| crystal | system | theory | remark | result |
|---|---|---|---|---|
| gaseous tricarbonyl(nitrosyl)cobalt (Co(CO)3(NO)) | O atom (bonded to C; one of 3 alike), isolated molecule | RPBE ΔSCF on r2SCAN+rVV10 geometries | - | O 1s CEBE (vs. vacuum, calibrated to one measured line) 539.86 eV; XPS chemical shift of O 1s vs. O bonded to 2 H in H$_{2}$O(g) -0.04 eV |
| clean, distorted cubic TaN(100) surface | O atom (in OH; bonded to H, and to Ta of the surface) of reacted acetylacetone (enol) (split into C5H7O (on Ta) and OH (on Ta)), adsorption density 0.65 nm⁻² | r2SCAN ΔSCF on r2SCAN+rVV10 geometries | its lab check passed, but had no case like this; the thin slab distorts; the surface is metastable, as it has a lower form; the slab is probably too thin, so it may be 0.4 eV off; other products may be lower | binding energy E$_{b}$ of the oxygen 1s level with respect to the Fermi energy after calibration to one experimental line 531.20 eV |